Simulation summary

## subsurface H_i in Mo(110), hydrogen overlayer of 14.3 atoms/nm² (8 per cell), most loosely bound atom at its most stable interstitial site 2.15–4.3 Å deep, others left adsorbed
BEEF-vdW on rescaled rev-vdW-DF2 geometries results
remark: the same calculation in rev-vdW-DF2 missed its lab check on pure metals
energy relative to the adsorbed state H*: 1.23 eV

## subsurface hydrogen occupying an interstitial position in Al-terminated RuAl(100), least strongly bound atom of the H adlayer (9.8 nm⁻², 7 per cell), lowest-energy site at a depth of up to 2.15 Å, other adatoms remaining on the surface
rev-vdW-DF2 results
remark: this method missed its lab check on pure metals
energy relative to the adsorbed state H*: 0.80 eV